According to r2SCAN meta-GGA, As substituting for C at the (0001) single Shockley-type stacking fault, (4,2) in Zhdanov notation, in CSi (No. 186) (polytype 6H, Zhdanov numbers along the outward normal of the Si face, net charge +1) has a Bader charge of As at the site nearest the fault plane of -2.03 e, a dNN(As), site closest to fault plane of 2.195 angstrom, a Bader charge on As in the bulk-like region far from the fault of -2.02 e and a nearest-neighbor distance of As far from the fault of 2.191 angstrom. According to r2SCAN meta-GGA, the (V_Ga–Si_Ga) defect complex in ZB AsGa (charge -2, atom: As with 3 Ga at 2.42 Å, 2.2 Å from the defect) has a ground-state partial charge on arsenic from Bader analysis of -0.53 e and a shift in the QTAIM atomic charge of As from its value in the defect-free crystal of 0.14 e. At the r2SCAN meta-GGA level, the (V_As–V_Al) defect complex in zincblende AlAs (No. 216) (charge -2, atom: As with 3 Al at 2.40 to 2.42 Å, 2.2 Å from the defect) (remark: the vacancy's electrons may be shared out unevenly) shows a ground-state partial charge on arsenic from Bader analysis of -1.81 e and a shift in the QTAIM atomic charge of As from its value in the defect-free crystal of 0.18 e. At the DFT (PBEsol) level, decohesion at a (0001) layer of arsenic atoms substituting for cobalt in Co (No. 194) (As coverage 4.78 atoms nm⁻² or 1 per 4 primitive 1×1 cells, no net cell charge, cleavage through a 1.98 Å interlayer gap, As on the relaxed free surface after separation) shows a QTAIM atomic charge q(As) of -0.27 e, a shortest As-Co interatomic distance of 2.465 angstrom, a vertical position of As with respect to the outermost host atom (positive outward) of 0.19 angstrom and a magnetic moment on the As atom of 0.06 μ_B. At the r2SCAN meta-GGA level, the (Hᵢ–As_Si) defect complex in α-quartz O₂Si (charge 0, atom: As with 3 O at 1.77 to 1.79 Å, part of the defect) shows a ground-state partial charge on arsenic from Bader analysis of 1.79 e. According to r2SCAN meta-GGA, the (Si_Ge–As_Ge) defect complex in diamond-cubic Ge (No. 227) (at the measured lattice, charge +1, atom: As with 1 Si at 2.43 Å and 3 Ge at 2.50 Å, part of the defect) has a ground-state partial charge on arsenic from Bader analysis of -0.57 e. According to r2SCAN meta-GGA, an As_N center in wurtzite GaN (charge 0, atom: As with 4 Ga at 2.25 to 2.26 Å, part of the defect) has a ground-state partial charge on arsenic from Bader analysis of -0.95 e.